Task: estimate the r²SCAN result for Au6 Ba12 Pd1 [R-3].
Answer: mean atomic volume 43.6 Å^3/atom

Task: estimate the GGA-PBEsol result for Pd2 Po1 Te1 [P-6m2].
Answer: mean atomic volume 21.9 Å^3/atom

Task: estimate the r²SCAN result for In1 Sn1 Ta8 [R-3m].
Answer: mean atomic volume 18.6 Å^3/atom

Q: What does HSEsol give for Mg2SeS [P-4m2]?
A: The mean atomic volume is 24.1 Å^3/atom.